Calculated properties

PBEsol on HSE06 geometries predicts that the S_O–Sn_Si pair in alpha-quartz SiO2 (charge +3, spin 1/2, about C1 symmetry, nucleus: S with 2 O at 1.55 Å, part of the defect and with the most spin) (remark: the isotropic part lacks core polarization) has an isotropic component of the sulfur-33 hyperfine interaction of 25.0 MHz and a b(³³S) [A∥ = a + 2b] of 75.2 MHz. DD-PBE0 on HSE06 geometries gives S on C's site next to vanadium (V, which isn't a vacancy) on Si's site in 4H-SiC (space group P63mc) (4H polytype, charge +1, spin 1, on the quasi-cubic site of C and the quasi-cubic site of Si, about C3v symmetry, nucleus: S with 3 Si at 2.18 Å and 1 V at 2.31 Å, part of the defect, 2.31 Å from the atom with the most spin) (remark: the isotropic part lacks core polarization) an isotropic component of the sulfur-33 hyperfine interaction of -10.3 MHz and a b(³³S) [A∥ = a + 2b] of -0.31 MHz. HSE06 hybrid DFT gives S on N's site next to a vacancy of Ga in wurtzite GaN (space group P63mc) (charge -1, spin 1/2, about C1 symmetry, nucleus: S with 3 Ga at 2.24 to 2.27 Å, part of the defect, 3.08 Å from the atom with the most spin) (remark: the isotropic part lacks core polarization) an isotropic component of the sulfur-33 hyperfine interaction of 16.3 MHz and a b(³³S) [A∥ = a + 2b] of 2.46 MHz. PBEsol on HSE06 geometries predicts that the S_O–Sr_Hf pair in monoclinic HfO2 (charge +1, spin 1/2, on the O site with 3 Hf at a mean 2.08 Å, about C1 symmetry, nucleus: S with 2 O at 1.66 to 2.03 Å, 3 Hf at 2.49 to 3.31 Å and 1 Sr at 2.74 Å, part of the defect and with the most spin) (remark: this charge is never the stable one; the isotropic part lacks core polarization) has an isotropic component of the sulfur-33 hyperfine interaction of 186 MHz and a b(³³S) [A∥ = a + 2b] of 45.6 MHz. PBEsol on HSE06 geometries predicts that a S_O center in rutile SnO2 (space group #136) (charge +1, spin 1/2, about C2v symmetry, nucleus: S with 3 Sn at 2.36 to 2.40 Å, part of the defect and with the most spin) (remark: this charge is never the stable one; the isotropic part lacks core polarization) has an isotropic component of the sulfur-33 hyperfine interaction of 23.5 MHz and a b(³³S) [A∥ = a + 2b] of 59.3 MHz.